| compound | symmetry | case | theory | electronic density of states near the Fermi level (within about 0.4 eV) [states/eV per atom] |
|---|---|---|---|---|
| hexagonal Ti$_4$BiN$_2$S | #187 | $\mathrm{Sn_{Ti}}$ (site 1 of 2), 1/16 substitution | DFT-r2SCAN | 0.512 |